crystal & space group & case & theory & remark & result \\
\hline
In6GaBi & P4/mmm & - & r²SCAN & - & density of electronic states g(E) within roughly 0.4 eV on either side of the Fermi level 0.442 states/eV per atom \\
Al₂Ga₃In₃Sb₈ & No. 8 & germanium atom occupying a gallium lattice site (GeGa) (site 1 of 3), substituted fraction x = 1/9 & r²SCAN & doubtful & ΔE_sub 1.00 eV \\
SnAl₂O₅ & No. 63 & antimony atom occupying a tin lattice site (SbSn), substituted fraction x = 1/6 & r²SCAN & - & net spin magnetisation per cell 1 Bohr magnetons; largest atomic spin magnetic moment 0.181 Bohr magnetons \\
NiIr₂Zr & No. 123 & cobalt atom occupying a nickel lattice site (CoNi), substituted fraction x = 1/8 & r²SCAN & - & lattice constant a 3.927 Å; c 3.813 Å; average bond length at the dopant site (12 nearest neighbors) 2.744 Å; ΔV/V (per-atom volumes) -0.106 % \\
Nb3MoCN2 & Immm & (100) surface, 4.4 Å film & r²SCAN & doubtful & density of electronic states g(E) within roughly 0.2 eV on either side of the Fermi level 0.453 states/eV per atom \\
Pb₅SSe₂Te₂ & No. 42 & bromine atom occupying a tellurium lattice site (BrTe) (site 1 of 2), substituted fraction x = 1/6 & PBEsol & doubtful & ΔE_sub -0.52 eV \\
SnTlCl₃ & No. 148 & gallium atom occupying a tin lattice site (GaSn), substituted fraction x = 1/6 & HSE06 & - & theoretical largest eigenvalue gap in the neighborhood of the Fermi level 1.549 eV; theoretical energy gap between occupied and unoccupied states 1.274 eV; net spin magnetisation per cell 1 Bohr magnetons; largest atomic spin magnetic moment 0.390 Bohr magnetons \\
AlAu₂ & No. 36 & - & HISS & - & density of electronic states g(E) within roughly 0.2 eV on either side of the Fermi level 0.218 states/eV per atom \\